Calculated properties

When an In atom (bonded to 5 O; 3.98 Å from the defect) at an O vacancy (charge 0; the missing O was bonded to 2 In and 1 Ga; nearest metals Ga at 1.5 Å, In at 1.9 Å, In at 2.4 Å, In at 3.2 Å and Ga at 3.3 Å) in amorphous In-Ga-O with In:Ga = 2:1 is calculated with LAK on r2SCAN geometries (remark: such values missed their lab check, which had only other elements; a learned potential made the glass; the sign means little, as η is near 1), the ¹¹⁵In quadrupolar coupling constant C_Q is 300 MHz.
When an In atom (bonded to 5 O; to 6 O without the defect; 2.63 Å from the defect) at an O vacancy (charge +2; the missing O was bonded to 4 In; nearest metals In at 2.1 Å, In at 2.4 Å, In at 2.6 Å, In at 3.1 Å and In at 3.1 Å) in amorphous In-Zn oxide (In:Zn = 5:1) is calculated with DFT (r2SCAN) (remark: such values missed their lab check, which had only other elements; a learned potential made the glass), the ¹¹⁵In quadrupolar coupling constant C_Q is 172 MHz and the electric-field-gradient (EFG) asymmetry η is 0.55.
When an In atom (bonded to 5 O; 2.95 Å from the defect) at interstitial H (charge -1; as H on metal; nearest metals In at 2.0 Å, In at 2.1 Å, In at 2.8 Å, In at 3.0 Å and Zn at 3.0 Å) in amorphous In-Zn oxide (In:Zn = 2:1) is calculated with DFT (r2SCAN) (remark: such values missed their lab check, which had only other elements; a learned potential made the glass; usually not the lowest form at this charge; includes a lasting rearrangement of the glass), the ¹¹⁵In quadrupolar coupling constant C_Q is -147 MHz and the electric-field-gradient (EFG) asymmetry η is 0.70.